First-principles data

When the cubic FeCo(110)/2H delafossite AgAlO$_{2}$(10$\bar{1}$0) interface is calculated with r2SCAN+rVV10 with HSE06 band edges (remark: this method failed a lab check: a barrier's change between two metals on one substrate), the Schottky barrier Φ$_{n}$ is 1.23 eV and the Schottky barrier Φ$_{p}$ is 1.65 eV.
When the TiSi$_{2}$(010) [Cmcm]/orthorhombic Sr$_{3}$P$_{4}$(110) interface is calculated with r2SCAN+rVV10, the shortest interfacial contact distance is 2.48 Å.